{"compound": "c-In2O3", "system": "Mo–O complex (Mo_In–O_i), charge 0, spin 1/2, on the In site with 6 O at a mean 2.19 Å, about C1 symmetry, nucleus: In with 6 O at 2.13 to 2.24 Å, 3.42 Å from the atom with the most spin", "method": "HSE06 hybrid DFT", "remark": "the isotropic part lacks core polarization", "principal ¹¹⁵In hyperfine value (smallest in size) [MHz]": 173, "principal ¹¹⁵In hyperfine value (middle in size) [MHz]": 173, "principal ¹¹⁵In hyperfine value (largest in size) [MHz]": 182}